We ran r²SCAN on SrNb2O6 [P21/c] and found that its lattice thermal conductivity in its best direction at 300 K by the Boltzmann equation in r2SCAN is 4.99 W/(m K).
When ZnBe3Te4 [P-43m] is calculated with r²SCAN, the lattice thermal conductivity in its best direction at 300 K by the Boltzmann equation in r2SCAN is 24.44 W/(m K).
We ran r²SCAN on Ba2Sc2O5 [Pbam] and found that its lattice thermal conductivity in its best direction at 300 K by the Boltzmann equation in r2SCAN is 4.76 W/(m K).
When RbInTe2 [I4/mcm] is calculated with r2SCAN+rVV10, the lattice thermal conductivity in its best direction at 300 K by the Boltzmann equation in r2SCAN is 2.35 W/(m K).